Relaxed structures from a DFT study of MoBr2 adsorbed on Si-terminated Mo3Si(110) precovered with 17.7 Si per nm²

They can include metastable forms and reference structures, such as a clean host or a free molecule. Learned potentials proposed many of the starting structures, and made any amorphous part.

A slab (Br2Mo49Si48), relaxed in rev-vdW-DF2 with the first 32 atoms held:
99
Lattice="11.9807 0 0 -3.9936 11.2955 0 0 0 25" pbc="T T F"
Si 5.99 0 6
Si 9.984 1.412 6
Si 1.997 2.824 6
Si 5.99 4.236 6
Si -1.997 5.648 6
Si 1.997 7.06 6
Si 5.99 8.472 6
Si -1.997 9.884 6
Mo 0.499 0.706 6.865
Mo 3.494 0.706 6.865
Mo -0.499 3.53 6.865
Mo 8.486 3.53 6.865
Mo 4.493 6.354 6.865
Mo 7.488 6.354 6.865
Mo 0.499 9.178 6.865
Mo 3.494 9.178 6.865
Mo 7.987 0.706 7.729
Mo 5.99 2.118 7.729
Mo 3.994 3.53 7.729
Mo 1.997 4.942 7.729
Mo 0 6.354 7.729
Mo -1.997 7.766 7.729
Mo 7.987 9.178 7.729
Mo 5.99 10.589 7.729
Mo 1.498 2.118 8.594
Mo 10.483 2.118 8.594
Mo 6.489 4.942 8.594
Mo 9.485 4.942 8.594
Mo 2.496 7.766 8.594
Mo 5.491 7.766 8.594
Mo -1.498 10.589 8.594
Mo 1.498 10.589 8.594
Si 0.008 0 9.457
Si 3.973 1.397 9.464
Si 8.005 2.849 9.461
Si -0.004 4.239 9.453
Si 4.007 5.658 9.453
Si 7.983 7.035 9.457
Si 0.006 8.489 9.467
Si 3.979 9.866 9.455
Mo 9.45 0.658 10.293
Mo 6.525 0.763 10.287
Mo 5.459 3.469 10.291
Mo 2.538 3.577 10.301
Mo 1.474 6.312 10.304
Mo -1.449 6.407 10.306
Mo -2.532 9.137 10.294
Mo 6.51 9.209 10.297
Mo 0.007 2.13 11.115
Mo 1.974 0.694 11.214
Mo 10.017 3.542 11.199
Mo 8.004 4.92 11.197
Mo 6.005 6.332 11.194
Mo 4.006 7.745 11.188
Mo 1.997 9.167 11.179
Mo 0.002 10.604 11.175
Mo 8.401 7.661 12.08
Mo 4.462 10.447 12.143
Mo 4.404 2.039 12.196
Mo 7.59 2.14 12.208
Mo 0.483 4.884 12.191
Mo 3.545 5.057 12.166
Mo -0.489 7.864 12.198
Mo 7.544 10.686 12.181
Si 6.088 0.101 12.684
Si 9.977 1.299 12.695
Si 2.011 2.92 12.7
Si 5.939 4.093 12.707
Si -1.895 5.747 12.693
Si 1.881 7.08 12.687
Si 6.088 8.518 12.735
Si -2.096 9.765 12.683
Si 0.575 9.725 13.491
Si -0.836 3.187 13.628
Si 7.288 5.872 13.616
Si 4.839 6.596 13.622
Si 3.129 9.017 13.642
Si 0.572 1.151 13.7
Si 8.723 3.802 13.703
Si 3.12 0.619 13.803
Si 3.949 3.628 14.329
Si 2.203 5.43 14.34
Si 8.236 0.727 14.38
Si 5.946 2.061 14.365
Si 5.904 10.343 14.375
Si 8.367 10.106 14.625
Si 8.14 7.744 14.825
Si -1.696 6.648 14.86
Si 0.102 8.098 15.119
Si 0.144 4.655 15.185
Si 2.081 11.039 15.185
Si 6.072 4.323 15.34
Si 1.893 2.859 15.36
Si 5.74 8.062 15.381
Si 2.461 7.557 15.47
Si -0.227 10.462 15.769
Mo 1.665 0.483 15.884
Br 11.641 0.574 17.392
Br 2.761 2.454 17.606

A slab (Br2Mo49Si48), relaxed in rev-vdW-DF2 with the first 32 atoms held:
99
Lattice="11.9807 0 0 -3.9936 11.2955 0 0 0 25" pbc="T T F"
Si 5.99 0 6
Si 9.984 1.412 6
Si 1.997 2.824 6
Si 5.99 4.236 6
Si -1.997 5.648 6
Si 1.997 7.06 6
Si 5.99 8.472 6
Si -1.997 9.884 6
Mo 0.499 0.706 6.865
Mo 3.494 0.706 6.865
Mo -0.499 3.53 6.865
Mo 8.486 3.53 6.865
Mo 4.493 6.354 6.865
Mo 7.488 6.354 6.865
Mo 0.499 9.178 6.865
Mo 3.494 9.178 6.865
Mo 7.987 0.706 7.729
Mo 5.99 2.118 7.729
Mo 3.994 3.53 7.729
Mo 1.997 4.942 7.729
Mo 0 6.354 7.729
Mo -1.997 7.766 7.729
Mo 7.987 9.178 7.729
Mo 5.99 10.589 7.729
Mo 1.498 2.118 8.594
Mo 10.483 2.118 8.594
Mo 6.489 4.942 8.594
Mo 9.485 4.942 8.594
Mo 2.496 7.766 8.594
Mo 5.491 7.766 8.594
Mo -1.498 10.589 8.594
Mo 1.498 10.589 8.594
Si -0.007 4.234 9.436
Si 0.005 0.009 9.452
Si 3.987 1.391 9.461
Si 7.983 2.842 9.461
Si 4.011 5.663 9.473
Si 7.97 7.037 9.467
Si 0.004 8.476 9.455
Si 3.978 9.85 9.461
Mo 9.425 0.654 10.287
Mo 6.534 0.75 10.303
Mo 5.468 3.47 10.291
Mo 2.54 3.568 10.283
Mo 1.478 6.313 10.291
Mo -1.474 6.413 10.312
Mo -2.551 9.136 10.282
Mo 6.511 9.228 10.301
Mo -0.019 2.126 11.142
Mo 9.963 3.529 11.119
Mo 1.973 0.712 11.199
Mo 7.984 4.939 11.223
Mo 5.994 6.353 11.193
Mo 3.98 7.738 11.25
Mo 1.984 9.164 11.155
Mo -0.018 10.578 11.174
Mo 0.404 4.819 12.062
Mo 4.391 2.031 12.161
Mo 3.556 4.999 12.214
Mo 8.449 7.73 12.162
Mo -0.433 7.783 12.188
Mo 4.404 10.465 12.151
Mo 7.534 10.716 12.217
Mo 7.53 2.178 12.312
Si -1.963 9.748 12.64
Si 6.038 0.093 12.703
Si 9.909 1.326 12.664
Si 2.003 2.949 12.695
Si 5.896 4.137 12.702
Si -1.975 5.726 12.709
Si 1.877 6.894 12.705
Si 6.091 8.594 12.729
Si 0.967 9.395 13.485
Si 3.346 0.327 13.574
Si 0.671 1.115 13.603
Si -0.754 3.162 13.576
Si 7.181 6.064 13.569
Si 8.921 3.663 13.737
Si 4.816 6.64 13.659
Si 3.464 8.771 13.775
Si 5.979 10.611 14.321
Si 8.011 0.597 14.365
Si 5.762 2.207 14.438
Si 3.654 3.341 14.427
Si 8.444 9.659 14.382
Si 2.787 5.654 14.671
Si 0.598 4.734 14.763
Si -1.204 6.312 14.855
Si 6.892 4.209 15.144
Si 8.313 7.431 15.145
Si 6.007 8.37 15.217
Si -0.407 8.473 15.156
Si 1.879 11.222 15.218
Si 1.52 2.514 15.417
Si -1.597 10.575 15.531
Si 1.918 8.861 15.743
Mo 3.893 7.392 15.943
Br 5.63 5.378 16.914
Br 3.097 7.338 18.322

A slab (Br2Mo49Si48), relaxed in rev-vdW-DF2 with the first 32 atoms held:
99
Lattice="11.9807 0 0 -3.9936 11.2955 0 0 0 25" pbc="T T F"
Si 5.99 0 6
Si 9.984 1.412 6
Si 1.997 2.824 6
Si 5.99 4.236 6
Si -1.997 5.648 6
Si 1.997 7.06 6
Si 5.99 8.472 6
Si -1.997 9.884 6
Mo 0.499 0.706 6.865
Mo 3.494 0.706 6.865
Mo -0.499 3.53 6.865
Mo 8.486 3.53 6.865
Mo 4.493 6.354 6.865
Mo 7.488 6.354 6.865
Mo 0.499 9.178 6.865
Mo 3.494 9.178 6.865
Mo 7.987 0.706 7.729
Mo 5.99 2.118 7.729
Mo 3.994 3.53 7.729
Mo 1.997 4.942 7.729
Mo 0 6.354 7.729
Mo -1.997 7.766 7.729
Mo 7.987 9.178 7.729
Mo 5.99 10.589 7.729
Mo 1.498 2.118 8.594
Mo 10.483 2.118 8.594
Mo 6.489 4.942 8.594
Mo 9.485 4.942 8.594
Mo 2.496 7.766 8.594
Mo 5.491 7.766 8.594
Mo -1.498 10.589 8.594
Mo 1.498 10.589 8.594
Si 3.994 9.867 9.445
Si 0.017 0.019 9.474
Si 3.973 1.4 9.463
Si 8.009 2.843 9.461
Si -0.006 4.226 9.456
Si 4.006 5.654 9.451
Si 7.972 7.039 9.463
Si 0.007 8.495 9.453
Mo 9.475 0.654 10.311
Mo 6.534 0.757 10.276
Mo 5.459 3.466 10.286
Mo 2.536 3.567 10.297
Mo 1.463 6.299 10.293
Mo -1.464 6.419 10.293
Mo -2.559 9.133 10.276
Mo 6.522 9.219 10.302
Mo 2.005 9.193 11.149
Mo 0.01 2.145 11.193
Mo 10.021 3.575 11.188
Mo 8.012 4.952 11.202
Mo 5.988 6.35 11.186
Mo 3.975 7.741 11.177
Mo 0.022 10.634 11.181
Mo 1.996 0.716 11.258
Mo -0.426 7.915 12.092
Mo 4.435 10.44 12.133
Mo 4.472 2.044 12.199
Mo 7.611 2.159 12.152
Mo 0.46 4.906 12.185
Mo 3.535 5.024 12.152
Mo 8.391 7.714 12.186
Mo 7.514 10.659 12.25
Si -2.04 9.778 12.591
Si 6.104 0.112 12.679
Si 2.032 2.968 12.736
Si 5.9 4.114 12.663
Si -1.885 5.85 12.7
Si 1.88 7.018 12.663
Si 6.043 8.497 12.734
Si 9.933 1.281 12.755
Si 0.827 9.581 13.514
Si 0.605 1.087 13.62
Si -0.874 3.171 13.569
Si 8.729 3.833 13.643
Si 7.259 5.831 13.557
Si 4.848 6.524 13.621
Si 3.315 8.786 13.59
Si 3.241 0.455 13.718
Si 6.318 2.335 14.325
Si 8.031 0.523 14.352
Si 3.89 4.012 14.449
Si 8.32 9.496 14.383
Si 5.912 10.368 14.404
Si 2.055 5.516 14.526
Si -0.249 7.908 14.821
Si -1.735 6.089 15.044
Si 1.853 2.475 15.141
Si -1.439 9.935 15.135
Si 8.046 7.305 15.152
Si 1.829 11.169 15.21
Si 0.123 4.398 15.276
Si 5.593 8.062 15.348
Si 2.14 7.804 15.505
Mo 4.258 1.851 15.56
Si 5.927 4.262 15.759
Br -1.074 11.158 17.154
Br 5.003 2.895 17.826

A slab (Br2Mo49Si48), relaxed in rev-vdW-DF2 with the first 32 atoms held:
99
Lattice="11.9807 0 0 -3.9936 11.2955 0 0 0 25" pbc="T T F"
Si 5.99 0 6
Si 9.984 1.412 6
Si 1.997 2.824 6
Si 5.99 4.236 6
Si -1.997 5.648 6
Si 1.997 7.06 6
Si 5.99 8.472 6
Si -1.997 9.884 6
Mo 0.499 0.706 6.865
Mo 3.494 0.706 6.865
Mo -0.499 3.53 6.865
Mo 8.486 3.53 6.865
Mo 4.493 6.354 6.865
Mo 7.488 6.354 6.865
Mo 0.499 9.178 6.865
Mo 3.494 9.178 6.865
Mo 7.987 0.706 7.729
Mo 5.99 2.118 7.729
Mo 3.994 3.53 7.729
Mo 1.997 4.942 7.729
Mo 0 6.354 7.729
Mo -1.997 7.766 7.729
Mo 7.987 9.178 7.729
Mo 5.99 10.589 7.729
Mo 1.498 2.118 8.594
Mo 10.483 2.118 8.594
Mo 6.489 4.942 8.594
Mo 9.485 4.942 8.594
Mo 2.496 7.766 8.594
Mo 5.491 7.766 8.594
Mo -1.498 10.589 8.594
Mo 1.498 10.589 8.594
Si -0.011 4.23 9.45
Si 3.983 9.864 9.446
Si 0.007 0.02 9.465
Si 3.98 1.393 9.469
Si 8 2.836 9.464
Si 4.002 5.658 9.462
Si 7.979 7.051 9.464
Si 0.005 8.491 9.455
Mo 6.52 0.747 10.296
Mo 9.449 0.658 10.294
Mo 5.46 3.483 10.283
Mo 2.528 3.582 10.302
Mo 1.458 6.298 10.292
Mo -1.47 6.41 10.289
Mo -2.537 9.161 10.315
Mo 6.527 9.228 10.295
Mo 0.011 2.137 11.145
Mo 1.983 0.704 11.191
Mo 10.005 3.531 11.191
Mo 8 4.926 11.177
Mo 6.003 6.336 11.195
Mo 3.989 7.743 11.182
Mo 1.989 9.165 11.165
Mo -0.022 10.585 11.216
Mo 8.44 7.673 12.143
Mo -0.486 7.853 12.11
Mo 4.424 10.448 12.119
Mo 4.418 2.078 12.163
Mo 7.573 2.166 12.175
Mo 0.464 4.87 12.181
Mo 3.552 5.042 12.167
Mo 7.507 10.678 12.163
Si 6.067 0.132 12.737
Si 9.936 1.291 12.712
Si 2.019 2.948 12.743
Si 5.91 4.134 12.722
Si -1.888 5.73 12.671
Si 1.841 7.03 12.688
Si 6.131 8.488 12.685
Si -2.109 9.744 12.797
Si 0.8 9.546 13.472
Si 3.298 0.447 13.584
Si 0.876 1.011 13.566
Si 7.332 5.884 13.615
Si 4.819 6.618 13.632
Si 3.271 8.835 13.583
Si -0.898 3.165 13.661
Si 8.692 3.821 13.665
Si 8.187 0.696 14.333
Si 5.795 10.174 14.323
Si 6.021 2.154 14.363
Si 3.873 3.539 14.413
Si 2.152 5.336 14.354
Si 8.13 7.95 14.738
Si -1.806 6.667 14.813
Mo 10.953 0.893 15.054
Si -0.072 8.196 15.117
Si 0.056 4.685 15.164
Si 1.681 2.635 15.31
Si 6.02 4.415 15.321
Si -3.394 10.257 15.256
Si 2.07 11.186 15.304
Si 2.303 7.563 15.416
Si 5.761 7.987 15.433
Si -0.955 10.456 15.577
Br 9.631 2.438 16.64
Br 7.561 10.837 17.395

A slab (Br2Mo49Si48), relaxed in rev-vdW-DF2 with the first 32 atoms held:
99
Lattice="11.9807 0 0 -3.9936 11.2955 0 0 0 25" pbc="T T F"
Si 5.99 0 6
Si 9.984 1.412 6
Si 1.997 2.824 6
Si 5.99 4.236 6
Si -1.997 5.648 6
Si 1.997 7.06 6
Si 5.99 8.472 6
Si -1.997 9.884 6
Mo 0.499 0.706 6.865
Mo 3.494 0.706 6.865
Mo -0.499 3.53 6.865
Mo 8.486 3.53 6.865
Mo 4.493 6.354 6.865
Mo 7.488 6.354 6.865
Mo 0.499 9.178 6.865
Mo 3.494 9.178 6.865
Mo 7.987 0.706 7.729
Mo 5.99 2.118 7.729
Mo 3.994 3.53 7.729
Mo 1.997 4.942 7.729
Mo 0 6.354 7.729
Mo -1.997 7.766 7.729
Mo 7.987 9.178 7.729
Mo 5.99 10.589 7.729
Mo 1.498 2.118 8.594
Mo 10.483 2.118 8.594
Mo 6.489 4.942 8.594
Mo 9.485 4.942 8.594
Mo 2.496 7.766 8.594
Mo 5.491 7.766 8.594
Mo -1.498 10.589 8.594
Mo 1.498 10.589 8.594
Si 8.002 2.834 9.446
Si 7.983 7.051 9.435
Si 0.005 0.012 9.476
Si 3.973 1.4 9.468
Si -0.001 4.233 9.454
Si 4.003 5.654 9.453
Si 0.005 8.487 9.461
Si 3.987 9.864 9.452
Mo 9.464 0.657 10.298
Mo 6.524 0.754 10.283
Mo 5.456 3.464 10.296
Mo 2.536 3.578 10.308
Mo 1.467 6.307 10.303
Mo -1.456 6.411 10.294
Mo -2.532 9.161 10.308
Mo 6.52 9.22 10.313
Mo 7.994 4.921 11.13
Mo 1.982 0.708 11.22
Mo 0.008 2.139 11.164
Mo 10.01 3.541 11.169
Mo 5.997 6.344 11.156
Mo 3.988 7.739 11.191
Mo 1.986 9.165 11.171
Mo -0.01 10.605 11.176
Mo 8.39 7.641 12.055
Mo 4.444 10.444 12.112
Mo 4.469 2.098 12.217
Mo 7.603 2.155 12.171
Mo 0.484 4.875 12.191
Mo 3.552 5.051 12.162
Mo -0.5 7.838 12.161
Mo 7.511 10.686 12.235
Si 6.094 0.113 12.683
Si 9.93 1.299 12.738
Si 2.05 2.939 12.733
Si 5.95 4.155 12.68
Si -1.913 5.724 12.666
Si 1.854 7.033 12.717
Si 6.112 8.512 12.755
Si -2.119 9.707 12.773
Si 0.741 9.596 13.434
Si 3.215 0.414 13.497
Si 0.508 1.219 13.628
Si -0.922 3.244 13.621
Si 7.306 5.89 13.608
Si 4.83 6.606 13.629
Si 3.296 8.838 13.576
Si 8.679 3.832 13.665
Si 8.042 0.527 14.34
Si 6.209 2.281 14.418
Si 2.162 5.34 14.426
Si 5.945 10.355 14.431
Si 3.996 3.782 14.456
Si 8.227 7.837 14.703
Si -1.631 6.658 14.816
Si -3.479 10.252 14.762
Si 1.804 2.575 15.211
Si 0.06 4.658 15.211
Si -0.059 8.331 15.212
Si 1.881 11.043 15.19
Si 2.334 7.61 15.423
Si 5.841 8.005 15.373
Mo 4.054 1.447 15.63
Si 6.072 4.429 15.601
Si -1.192 10.523 15.637
Br 5.078 2.935 17.576
Br 3.087 0.107 17.886
